Calculations on Sn substituting for Ga in AgGaP2Se6 (P-31c) (1 in 4) with rev-vdW-DF2 yield a ΔE<sub>sub</sub> of 0.4 eV.

With optB88-vdW, we obtain for Pb<sub>In</sub> in niobium indium gallium boride (Nb<sub>4</sub>InGaB<sub>2</sub>) (P-6m2) (1/4 substitution) (remark: doubtful: it includes the strain energy of another functional's geometry) a ΔE<sub>sub</sub> of 0.5 eV.

Calculations on Nb substituting for Ni in wolframite-type NiMoO4 (P2/c) (1 in 4) with r²SCAN (remark: not the ground state; doubtful) yield a ΔE<sub>sub</sub> of -3.1 eV.

With GGA-PBEsol, we obtain for Sc<sub>Sr</sub> in scheelite-type strontium molybdate (1/4 substitution) a ΔE<sub>sub</sub> of 1.3 eV.

Calculations on Ge<sub>Sn</sub> in intermetallic Ag<sub>7</sub>Sn (Fm-3m) (1/4 substitution) with HSE yield a ΔE<sub>sub</sub> of 0.6 eV.

Calculations on Mo<sub>Nb</sub> in intermetallic Nb<sub>2</sub>Cr<sub>3</sub>Fe (R-3m) (1/8 substitution) with r²SCAN yield a ΔE<sub>sub</sub> of 0.4 eV.

With vdW-DF-cx, we obtain for Se<sub>As</sub> in In<sub>4</sub>P<sub>3</sub>As (Pmm2) (1/4 substitution) (remark: doubtful: it includes the strain energy of another functional's geometry) a ΔE<sub>sub</sub> of 0.1 eV.

Calculations on Se substituting for I (next to 1 Li and 2 Sc) in LiScI4 (C2/m) (1 in 24) with TM (remark: doubtful: it includes the strain energy of another functional's geometry) yield a ΔE<sub>sub</sub> of 1.6 eV.

Calculations on Li<sub>Ga</sub> in chromium gallium carbide MAX phase (1/8 substitution) with HSE (remark: doubtful: it includes the strain energy of another functional's geometry) yield a ΔE<sub>sub</sub> of 0.4 eV.

With PET-OMat-S (machine-learned potential), we obtain for Ge<sub>Ga</sub> in zirconium gallium carbide (Zr<sub>2</sub>GaC) (R3m) (1/7 substitution) a ΔE<sub>sub</sub> of -0.5 eV.

With GGA-PBEsol, we obtain for Cr<sub>In</sub> in hexagonal InGaO<sub>3</sub> (P6<sub>3</sub>/mmc) (1/6 substitution) a ΔE<sub>sub</sub> of -0.4 eV.

With GGA-PBEsol, we obtain for Ba<sub>K</sub> in potassium niobate (Amm2) (1/6 substitution) a ΔE<sub>sub</sub> of -2.4 eV.

With LDA, we obtain for Se substituting for Te in Ca4BiTe2Br (I4/mmm) (1 in 10) a ΔE<sub>sub</sub> of -0.6 eV.

With GGA-PBEsol, we obtain for Si<sub>Sb</sub> in yttrium antimonide (Y<sub>2</sub>Sb) (I4/mmm) (1/10 substitution) a ΔE<sub>sub</sub> of 0.8 eV.

With SevenNet-l3i5 (machine-learned potential), we obtain for Sr<sub>La</sub> in lanthanum rhodium phosphide (LaRhP) (I4<sub>1</sub>md) (1/10 substitution) a ΔE<sub>sub</sub> of 0.9 eV.

Calculations on Mg substituting for Na in monoclinic NaOH (P21/m) (1 in 8) with LDA (remark: doubtful: it includes the strain energy of another functional's geometry) yield a ΔE<sub>sub</sub> of -0.1 eV.

Calculations on Ge substituting for Sb in Y2Sc2CSb2 (I4/mmm) (1 in 10) with r²SCAN+SOC (remark: doubtful: it includes the strain energy of another functional's geometry) yield a ΔE<sub>sub</sub> of 0.4 eV.

Calculations on In<sub>Zn</sub> in Mg<sub>3</sub>Y<sub>3</sub>AgCuZn (P3) (1/6 substitution) with r²SCAN+SOC (remark: doubtful: it includes the strain energy of another functional's geometry) yield a ΔE<sub>sub</sub> of -0.5 eV.

Calculations on Sb<sub>Te</sub> (site 3 of 7) in cadmium mercury zinc telluride (CdHg<sub>4</sub>Zn<sub>2</sub>Te<sub>7</sub>) (Imm2) (1/14 substitution) with HSE (remark: doubtful: it includes the strain energy of another functional's geometry) yield a ΔE<sub>sub</sub> of 1.5 eV.

With LDA, we obtain for Sn<sub>Pb</sub> in SbPbF<sub>7</sub> (P-1) (1/4 substitution) (remark: doubtful: it includes the strain energy of another functional's geometry) a ΔE<sub>sub</sub> of 0.4 eV.

Calculations on Ni<sub>Nb</sub> in niobium monosulfide (P3m1) (1/18 substitution) with r²SCAN+rVV10 yield a ΔE<sub>sub</sub> of 0.9 eV.

Calculations on Ir<sub>Ru</sub> in WC-type ruthenium monoboride (1/18 substitution) with MACE-MPA-0 (machine-learned potential) yield a ΔE<sub>sub</sub> of -0.1 eV.

With GGA-PBEsol, we obtain for Cl substituting for Se in Rh2AgSe4 (I41/amd) (1 in 16) a ΔE<sub>sub</sub> of -0.2 eV.

With GGA-PBEsol, we obtain for Au<sub>Co</sub> in chi-WCo<sub>3</sub> (1/18 substitution) a ΔE<sub>sub</sub> of 1.5 eV.